Computed values

We ran DFT (r2SCAN) on Mo2GeSi3 in Amm2, no. 38 and found that its atomic volume is 13.8 Å³ per atom.

When Ce2Co2Si3Ge3 in C2, no. 5 is calculated with SOGGA11, the atomic volume is 17.5 Å³ per atom.

We ran DFT (r2SCAN) on Nb9Fe2Ru in C2/m, no. 12 and found that its atomic volume is 16.2 Å³ per atom.

We ran PET-OMat-S (machine-learned potential) on La2AgAuIn2Ga4 in C2 (+1.6% biaxial strain in the (001) plane) and found that its atomic volume is 23.2 Å³ per atom.